crystal; space group; theory; lowest zone-centre optic mode frequency (negative when imaginary) [1/cm]
chalcopyrite MgSiN₂; I4̄2d; PET-MAD-S 1.6 (machine-learned potential); 295.8